DFT results

Calculations on interstitial N in CuAl2 [I4/mcm] (θ phase structure, 96-site supercell) with r²SCAN yield a largest principal component of the elastic dipole tensor P of 6.4 eV.
With r²SCAN, we obtain for a Pt_Ni center in NiSi [Pnma, #62] (MnP type structure, 96-site supercell) a largest principal component of the elastic dipole tensor P of 8.6 eV.